HSE06 gives Ag$_7$Co (Fm$\bar{3}$m) (remark: not the ground state) a ΔH$_f$ of 0.04 eV atom⁻¹. LDA gives BiScSb$_2$S$_3$Te$_3$ (Pm) (remark: doubtful: it includes the strain energy of another functional's geometry) a ΔH$_f$ of -0.56 eV atom⁻¹.